Calculations on a defect pair of La-site Y and interstitial O in hexagonal lanthanum oxide [P-3m1, no. 164] (charge -1, spin 1/2, about Cs symmetry, nucleus: Y with 7 O at 2.17 to 3.03 Å, part of the defect, 2.17 Å from the atom with the most spin) with HSE06 hybrid DFT (remark: this charge is never the stable one; the isotropic part lacks core polarization) yield an yttrium-89 principal hyperfine coupling closest to zero of 0.10 MHz, a ⁸⁹Y hyperfine A-tensor eigenvalue of second-largest magnitude of 2.64 MHz and an yttrium-89 principal hyperfine coupling of greatest magnitude of 2.79 MHz.
With HSE06 hybrid DFT, we obtain for Y-site Bi in cubic yttrium oxide (charge +1, spin 1/2, on the Y site with 6 O at a mean 2.28 Å, about S6 symmetry, nucleus: Y with 6 O at 2.28 to 2.30 Å, 5.31 Å from the atom with the most spin, mean of 6 alike) (remark: this charge is never the stable one; the isotropic part lacks core polarization) an yttrium-89 principal hyperfine coupling closest to zero of -0.73 MHz, a ⁸⁹Y hyperfine A-tensor eigenvalue of second-largest magnitude of -0.78 MHz and an yttrium-89 principal hyperfine coupling of greatest magnitude of -0.91 MHz.